formula; space group; case; method; remark; result
4-layer stack of BN in Ab Ca Bc Cb stacking; -; stacking written from the bottom layer up, anion sites capitalized; rev-vdW-DF2 with spin-orbit coupling; not checked against measurements; "valence band maximum relative to the vacuum above (at 0.95 of the way from Γ to K) -6.040 eV; share of the valence band maximum on layer 1 from the bottom 0.00 %; share of the valence band maximum on layer 2 from the bottom 1 %; share of the valence band maximum on layer 3 from the bottom 37 %; share of the valence band maximum on layer 4 from the bottom 63 %; conduction band minimum relative to the vacuum above (at M) -1.863 eV"
gaseous NS; -; name: nitrogen monosulfide; ωB97M-V//ωB97X-D3(BJ); -; ground-state spin multiplicity 2
OH-terminated amorphous SiO2 (4.1 OH nm⁻²); -; band of the symmetric C-H stretch of CH3 bonded to N (4 modes per cell) at the reacting site before the step O-H* + O-Hf(C5H5)(NMe2)2* → (O)2Hf(C5H5)(NMe2)* + HNMe2 (earlier: HfCp(NMe2)3 binds at O-H and loses NMe2 as HNMe2), 1.5 nm² per periodic cell; rev-vdW-DF2; "not checked against measurements; one small patch, and a learned potential made the glass"; infrared intensity (per cell, field normal to the surface) 340 km/mol
[Pd(OH)5(H2O)]⁻(aq); -; singlet octahedral complex; ωB97M-V/SMD//B3LYP-D4 with no outer waters; -; "lowest Wiberg bond order from Pd to hydroxide 0.43; highest Wiberg bond order from Pd to hydroxide 0.59; Wiberg bond order from Pd to water 0.21"
clean α-Al2O3(0001) surface; -; ordered monolayer of the carboxylic acid C11H5F17O2 (R-COOH → RCOO* + H*, R = 1H,1H,2H,2H-perfluorodecyl, H* on a surface anion); rev-vdW-DF2; "not checked against measurements; a small difference, which magnifies errors; at one density or more, a surface atom has sunk, which raises the work function, and another form may be as low"; reaction energy per added molecule (on going from 2.04 to 2.56 per nm², negative if favourable) -2.0 eV
the product complex of the gas-phase ligand exchange ZrCl4 + Al(CH3)3 → Zr(CH3)Cl3 + Al(CH3)2Cl; -; singlet; ωB97X-D3(BJ); -; "Al-Cl distance (bond that the reaction forms) 2.29 Å; Al-Cl Mayer bond order (bond that the reaction forms) 0.60"
aqueous [GeF5(OH)]²⁻ ion; -; singlet octahedral complex; ωB97M-V/SMD//B3LYP-D4 with 12 explicit outer waters; -; total intrinsic atomic orbital charge on the outer waters -0.35 e
delta-TiN; -; titanium-site ruthenium (Ru_Ti); GGA-PBEsol; not checked against measurements; "change in formation energy at a hydrostatic volume change of -1.5% 17 meV; change in formation energy at a hydrostatic volume change of +1.5% -16 meV; change in formation energy at -2% biaxial strain in the (001) plane 44 meV; change in formation energy at +2% biaxial strain in the (001) plane -26 meV; change in formation energy at -1% strain under uniaxial stress along [100] 9 meV; change in formation energy at +1% strain under uniaxial stress along [100] -6 meV"
polar Pca2₁ HfO2 containing Sb on 18.8% of cation sites together with compensating O-site vacancies on 4.69% of O sites; -; σ = 0, Hf26Sb6O61 SQS (one configuration), monodomain, direction 1 = longest axis, direction 3 = +P defined from the fluorite structure; GGA-PBEsol; not checked against measurements; "elastic constant C44 76 GPa; elastic constant C55 44 GPa; elastic constant C66 94 GPa"
gaseous ZrFCl2⁻; -; singlet, anion of: dichlorofluorozirconium; ωB97M-V//ωB97X-D3(BJ); a ground state's spin is unsure; electronic energy of the triplet relative to the singlet 0.23 eV
ScRh6P4; P-6, #174; r2SCAN-optimized geometry; PBEsol + Boltzmann transport with a constant mean free path; "the same calculation in r2SCAN missed its lab check; so anisotropic that a polycrystal's value can lie far from the mean"; "apparent carrier density from the size of the mean Hall coefficient at 295 K 1.41 ×10²² cm⁻³; Hall mobility at 295 K per nm of mean free path 1.37 cm²/(V s)"
Fe at the Σ9 symmetric tilt boundary with GB plane (114) and tilt axis [1-10] in bcc Mo; -; substitutional at a Mo site 1.9 Å from the GB plane, one solute per 0.84 nm²; r²SCAN; this method missed its lab check; segregation energy from a substitutional site in bulk Mo (negative if bound) -0.13 eV
adsorbate-free W(110); -; one impact of a neutral 5 eV Cl atom, at normal incidence, aiming point 0.1 Å from the highest W atom, line of incidence 0.10 Å from surface W and 1.48 Å from W at a depth of 2.1 Å, substrate at 0 K, depths relative to the highest substrate atom, positive into the substrate; r2SCAN molecular dynamics; one trajectory, not a mean; "kinetic energy of the projectile (at 1.3 fs) 6.62 eV; kinetic energy of the projectile (at 11.5 fs) 7.65 eV; kinetic energy of the projectile (at 21 fs) 8.31 eV; kinetic energy of the projectile (at 33.6 fs) 0.09 eV; kinetic energy of the projectile (at 37.1 fs) 1.26 eV; kinetic energy of the projectile (at 50.1 fs) 5.33 eV"
In-Ga-Zn oxide (amorphous, 1:3:6 metal atomic ratio); -; "Zn atom (bonded to 4 O; 3.72 Å from the defect) at interstitial H (charge -1; as H on metal; nearest metals Ga at 1.6 Å, Zn at 2.1 Å, In at 2.7 Å, Zn at 3.2 Å and Ga at 3.3 Å)"; HSE06 on r2SCAN geometries; "such values missed their lab check; a learned potential made the glass; usually not the lowest form at this charge; includes a lasting rearrangement of the glass"; quadrupole coupling C_Q of ⁶⁷Zn 43.0 MHz
ZnInGaO4; R3m, #160; Ga vacancy, ordered structure, charge state -3, phonon-carrier scattering neglected, defect concentration 1×10²⁰ cm⁻³, directionally averaged; HSE06 (partly with r2SCAN force constants) + T-matrix and Boltzmann transport; "the same calculation in r2SCAN missed its lab check on dopants that give free carriers; the defect's scattering is probably a little low; the real, disordered material conducts heat much less well; a lower structure may have been missed; this charge state may not be the stable one"; "lattice thermal conductivity at 200 K 27.0 W/(m K); lattice thermal conductivity at 400 K 13.5 W/(m K); lattice thermal conductivity at 600 K 9.19 W/(m K)"
Al-terminated θ-CuAl2(110)/Al2-terminated θ-CuAl2(110) interface with 11.5 × 10¹⁴ C atoms/cm²; -; from bottom to top, no twist between close-packed directions; PBEsol + Landauer transport; "the same calculation in r2SCAN missed its lab check on sharp joins of pure metals; an idealized interface; may not be converged; a lower structure may exist"; "specific resistance 2.50 fΩ m²; mean electron reflection probability 69.8 %; Landauer conductance per area 0.2787 ×10¹⁵ S/m²"
the 180° domain wall on (11-20) in wurtzite Ga0.875Sc0.125N; -; the armchair inversion boundary, one random arrangement of 240 sites; PBEsol on r2SCAN+rVV10 geometries; not checked against measurements; "wall energy 312 mJ/m²; mean barrier for the wall to move one step, held flat 261 mJ/m²"
zinc-blende AlAs; F-43m, #216; arsenic-site tellurium (Te_As); HSE06; -; "distance from the Te atom to its nearest neighbour, Al (charge +1) 2.67 Å; displacement of the Te atom from the lattice site (charge +1) 0.01 Å"
a-Si3N4 slab terminated by NH2 (4.3 nm⁻²) and NH (4.3 nm⁻²); -; "reaction RuO4 → RuO4* (in which the surface's Si-N bond parts) at a full inhibitor layer of acetylacetone (enol) (bound by Hacac + NH2* → C5H7O2* + NH3; 3.4 per nm²), less one molecule per cell,, in-plane cell area 1.16 nm²"; rev-vdW-DF2//r2SCAN+rVV10; "not checked against measurements; from a constrained structure, not a true saddle; its edge-sharing tetrahedra may be unusually reactive; one patch of a glass that a learned potential made; other bonds change too; the slab has a lower form"; "transition-state energy (relative to the separated reactants) 3.81 eV; activation barrier (from the adsorbed state) 4.30 eV; shift of the transition-state energy by the inhibitor (inhibited less uninhibited surface, each at its best site) 3.49 eV"
monoclinic HfO2; P2_1/c, #14; indium–vacancy defect pair (In_Hf–V_O), charge 0, spin 1/2, on the O site with 3 Hf at a mean 2.08 Å, about C1 symmetry, nucleus: O with 3 Hf at 2.14 to 2.21 Å and 1 In at 2.19 Å, 2.19 Å from the atom with the most spin; PBEsol on HSE06 geometries; this charge is never the stable one; "isotropic ¹⁷O hyperfine coupling a -33.9 MHz; axial ¹⁷O hyperfine coupling b (A∥ = a + 2b) -5.78 MHz; quadrupole coupling eQVzz/h of ¹⁷O -1.54 MHz; net spin on the atom (in its Voronoi cell) 0.044 electrons"
H-terminated Si(110) except at the reaction site; -; reaction H2O(g) → OH* + H* (dissociative adsorption) at two bonded surface atoms (bare Si and bare Si), in-plane supercell area 1.25 nm²; RPBE//r2SCAN+rVV10; r2SCAN+rVV10 missed its lab check on barriers; "activation barrier (from the adsorbed state) 0.53 eV; transition-state energy (relative to the separated reactants) 0.11 eV; reverse barrier 2.36 eV"
an O vacancy in amorphous In-Ga-Zn oxide (In:Ga:Zn = 3:1:2); -; 168-atom sample no. 3, Fermi level at the conduction band minimum, against ½O2; HISS; "a learned potential made the glass; not checked against measurements; the highest saddle's energy is only estimated; corrected for the glass's own relaxation"; lowest formation energy plus long-range migration barrier (charge +2) 4.43 eV
InMe3 adsorbed on hydroxylated monoclinic ZrO2(-111), with 4.5 bridging OH per nm²; -; adsorbed without dissociation, 0.75/nm²; r2SCAN+rVV10; "not checked against measurements; a bond of the surface opens"; adsorption energy (negative if bound) -1.41 eV
the aqueous oxidation of the Si-H bond of SiH(GeH3)2-H (a cluster model of SiGe) by peracetic acid; -; 3 further explicit waters, etchant at 1 mol/L, one-step oxidation; ωB97M-V/SMD//B3LYP-D4; "this method missed its lab check; B3LYP-D4 and ωB97M-V disagree, so the saddle may be misplaced; probably too high, as this functional overestimates saddles with a long O-O bond"; "Gibbs energy barrier at 25 °C (largest rise from the reactants or any minimum reached first) 144.4 kJ/mol; log10 of the Eyring rate per bond in s⁻¹ (25 °C, 1 mol/L of etchant) -12.5; log10 of the second-order Eyring rate constant per bond in L mol⁻¹ s⁻¹ (25 °C, dilute limit) -12.5"
4H-SiC; -; interstitial titanium atom (Ti_i), total magnetic moment 3 μB for q = +1 and 2 μB for q = 0; DD-r2SCAN; "the spin is unsure; such barriers missed their lab check, and real ones can be far lower"; Marcus capture barrier (electron capture at charge +1) 0.04 eV
In-Ga-Zn oxide (amorphous, 3:2:1 metal atomic ratio); -; "In atom (bonded to 5 O; to 6 O without the defect; 2.85 Å from the defect) at interstitial H (charge +1; as a hydroxyl; nearest metals Zn at 2.4 Å, Ga at 2.5 Å, In at 2.6 Å, In at 2.9 Å and Ga at 3.0 Å)"; r²SCAN; "not checked against measurements; a learned potential made the glass; without the cell's charged background, about 0.2 eV higher per unit of positive charge; with the core hole its sign may differ"; "initial-state In 1s binding-energy shift (relative to its element's mean in the defect-free film) 0.07 eV; initial-state In 1s binding-energy shift (relative to the same atom without the defect) 0.17 eV"
a Ga dangling bond (backed by three As) near the interface of HfO2 on GaAs(110); -; 1.0 Å into the GaAs from interface 2, the lower (110) face of GaAs against HfO2, total charge 0, reaction: Ga• + H2 → Ga-H + H; HSE06; "one path at one site in one model; the released atom ends up bonded, not free; not checked against measurements"; "energy of the initial state relative to the neutral dangling bond alone and H2 in the gas 0.35 eV; energy of the transition state relative to the neutral dangling bond alone and H2 in the gas 0.95 eV; energy of the final state relative to the neutral dangling bond alone and H2 in the gas 0.28 eV; reaction energy from separated reactants to separated products 1.49 eV"
gas-phase reaction Ag(OEt) → AgH + MeCHO; -; -; CCSD(T)//PBE0-D3(BJ); not checked against measurements; activation enthalpy at 298 K (one step) 111.4 kJ/mol
Ru(0001) (clean surface); -; "reaction Ru(PhEt)(Et-chd) → Ru(PhEt)* + Et-chd* (Ru(PhEt)(Et-chd) = (1-ethyl-1,4-cyclohexadiene)(ethylbenzene)ruthenium) at a full inhibitor layer of pyridine (bound by pyridine → pyridine*; 2.5 per nm²), less one molecule per cell,, in-plane cell area 1.57 nm²"; r2SCAN+rVV10; "not checked against measurements; the top may be a constrained point on the way into the layer"; "transition-state energy (relative to the separated reactants) -1.04 eV; shift of the transition-state energy by the inhibitor (inhibited less uninhibited surface, each at its best site) 1.07 eV"
the gas-phase dissociative electron attachment e⁻ + ZrCl(NH2) → Zr(NH2) + Cl⁻; -; -; r2SCAN-D4//ωB97X-D3(BJ); "not checked against measurements; a ground state's spin is unsure"; thermochemical threshold energy at 0 K 1.84 eV
rutile GeO2; P42/mnm; vacancy of Ge, charge -3, spin 1/2, about C1 symmetry, nucleus: Ge with 6 O at 1.74 to 1.97 Å, 1.91 Å from the atom with the most spin; PBEsol on HSE06 geometries; -; "quadrupole coupling eQVzz/h of ⁷³Ge 29.2 MHz; net spin on the atom (in its Voronoi cell) -0.006 electrons"
Ge–Ge bond oxidation in GeHF2-GeH3 (a germanium cluster model) by H2O2 in aqueous solution; -; explicit solvation by 3 extra waters, 1 molar etchant, oxidation in more than one elementary step; B3LYP-D4/C-PCM; "this method missed its lab check; ωB97M-V's barriers for Ge and SiGe are far above those from measured etch rates"; Gibbs energy rise at 25 °C (between the two points that set ωB97M-V's barrier) 104.1 kJ/mol